Calculated properties

At the HISS+SOC level, the (010) surface of ZnSnAsSb (Cc) (12.9 Å film) shows an electron affinity (EA) of 4.31 eV.

According to r²SCAN+D3(BJ)-ATM, a neutral Li interstitial in Ga4NAs3 (Amm2) (32-atom cell) has a N(E) within ~0.4 eV of E_F of 0.094 states/eV per atom.

At the PBEsol level, a neutral missing aluminum atom (site 7 of 7) in ordered In0.125Al0.875P0.25As0.75 (R3m) (48-atom supercell, elemental reference states) shows a formation energy of 4.00 eV.

According to r²SCAN50, a silicon substitutional on carbon (2-fold site) in K3CuC4N4 (R3c) (1 out of 8) has a calculated maximum gap around the Fermi energy of 7.503 eV and a calculated gap between the highest occupied and lowest unoccupied levels of 7.503 eV.

At the r2SCAN level, Ga substituting for Pt in Pt2NiCu9 (P-3m1) (1 in 6) shows a substitution energy of -0.25 eV.

According to PBEsol, ordered Cd0.2Hg0.4Zn0.4Se (I-4m2) has a minimum optical phonon frequency ω_min at the Γ point (imaginary modes negative) of 22.35 cm⁻¹.

According to MACE-MPA-0 (machine-learned potential), TiCo2NiSi2 (P21/m) has a minimum optical phonon frequency ω_min at the Γ point (imaginary modes negative) of 101.2 cm⁻¹.

At the r²SCAN+SOC level, Sc2HfB6(10-10) (P6/mmm) (slab thickness = 18.8 Å) (remark: doubtful: it includes the strain energy of another functional's geometry) shows an E_surf of 3.14 J m-2.

At the r²SCAN+D4 level, CdZn2SSe2(100) (I-4m2) (slab thickness = 4.0 Å) shows an ionisation energy of 5.77 eV.

At the BEEF-vdW level, Sb substituting for Se in 2H-NbSe2 (P63/mmc) (1 in 36) (remark: doubtful: it includes the strain energy of another functional's geometry) shows a substitution energy of 1.80 eV.

At the r2SCAN level, LaNi4Cu (P-6m2) shows a N(E) within ~0.4 eV of E_F of 0.767 states/eV per atom, a near-E_F spin polarization of -43.02 % and a maximum local spin moment of 0.335 μB.

At the LDA level, Ti2NbIn(110) (Fm-3m) (slab thickness = 11.6 Å) shows a N(E) within ~0.2 eV of E_F of 1.199 states/eV per atom.

At the PET-OMat-S (machine-learned potential) level, IrAgPtNiAl4 (Amm2) shows a bulk modulus of 143 GPa.

According to HSE06, Mg4ZrAg5(110) (P4/mmm) (slab thickness = 6.8 Å) (remark: doubtful) has a N(E) within ~0.2 eV of E_F of 0.418 states/eV per atom.

At the HSE06+D3(BJ) level, a phosphorus substitutional on selenium (site 4 of 4) in Mo3ReSe8 (Imm2) (1 out of 16) (remark: doubtful: it includes the strain energy of another functional's geometry) shows a substitution energy of -0.18 eV.

At the PBEsol level, ordered Cr2In0.5Al0.5C(11-20) (P-6m2) (slab thickness = 5.7 Å) shows a work function of 4.18 eV.